Simulation summary

| formula | symmetry | theory | magnetic moment [μB/atom] |
|---|---|---|---|
| VRe2 | Fd-3m | LDA (VWN) | 0.10 |